Crystal; Space group; System; Theory; Result
N₄Sc₃Ti; Cmmm; (201) facet; the study of adsorption in HSE06 (starting from r2SCAN's structures); adsorption energy of O by HSE06 0.331 eV
Sc4N3; R-3m; (0001) surface; the study of adsorption in HSE06 (starting from r2SCAN's structures); adsorption energy of O by HSE06 -3.762 eV
AsInTeZn; R3m; (112̄0) facet; the study of adsorption in HSE06 (starting from r2SCAN+rVV10's structures); "adsorption energy of O by HSE06 1.46 eV; adsorption energy of S by HSE06 0.31 eV; adsorption energy of O less that of S by HSE06 1.16 eV"
HgGaSbTe; R3m; (11-20) surface; the study of adsorption in HSE06 (starting from r2SCAN+rVV10's structures); "adsorption energy of O by HSE06 0.99 eV; adsorption energy of S by HSE06 -0.16 eV; adsorption energy of O less that of S by HSE06 1.15 eV"
Al₂CaSe₄; Cccm; (011) facet; the study of adsorption in HSE06 (starting from r2SCAN's structures); "adsorption energy of O by HSE06 1.45 eV; adsorption energy of S by HSE06 0.50 eV; adsorption energy of O less that of S by HSE06 0.95 eV"
Ge₄Y₅; Cmce; (010) facet; the study of adsorption in HSE06 (starting from r2SCAN's structures); adsorption energy of O by HSE06 -3.66 eV
Cd₂GeP₄; Pnma; (001) facet; the study of adsorption in HSE06 (starting from r2SCAN's structures); adsorption energy of O by HSE06 0.16 eV
Ba3IrIn; P21/c; (10-2) surface; the study of adsorption in HSE06 (starting from r2SCAN's structures); "adsorption energy of O by HSE06 -1.94 eV; adsorption energy of C by HSE06 2.42 eV; adsorption energy of C less that of O by HSE06 4.357 eV"
MgN₅Zr₄; I4/m; (001) facet; the study of adsorption in HSE06 (starting from r2SCAN's structures); adsorption energy of O by HSE06 -0.262 eV
Y3Ni2Ge3; Cmcm; (010) surface; the study of adsorption in HSE06 (starting from r2SCAN's structures); adsorption energy of O by HSE06 -1.303 eV
MgB4; Pnma; (210) surface; the study of adsorption in HSE06 (starting from r2SCAN's structures); "adsorption energy of O by HSE06 -1.89 eV; adsorption energy of S by HSE06 -1.60 eV; adsorption energy of O less that of S by HSE06 -0.29 eV"
LaNi2Cu3; P6/mmm; (10-10) surface; the study of adsorption in HSE06 (starting from r2SCAN's structures); "adsorption energy of O by HSE06 -1.79 eV; adsorption energy of N by HSE06 -0.69 eV; adsorption energy of N less that of O by HSE06 1.095 eV"
Nb2CuSi2; Immm; (112) surface; the study of adsorption in HSE06 (starting from r2SCAN's structures); adsorption energy of O by HSE06 -1.385 eV
Pd₂Se₃Tl; P3̄m1; (0001) facet; the study of adsorption in HSE06 (starting from r2SCAN+rVV10's structures); "adsorption energy of O by HSE06 2.52 eV; adsorption energy of S by HSE06 1.10 eV; adsorption energy of O less that of S by HSE06 1.417 eV"
Pd₄Se; P4̄2₁c; (102) facet; the study of adsorption in HSE06 (starting from r2SCAN's structures); adsorption energy of O by HSE06 1.90 eV
Ni₃SiW₂ Laves phase; -; (112̄0) facet; the study of adsorption in HSE06 (starting from r2SCAN's structures); adsorption energy of O by HSE06 -1.449 eV